DFT results

- MoNbO5 (Amm2, orthorhombic), ε_biax = +2.4% in the (001) plane: PBEsol maximum distance from Nb to its first-shell neighbors 2.021 Å, out-of-plane strain normal to (001) -2.105 %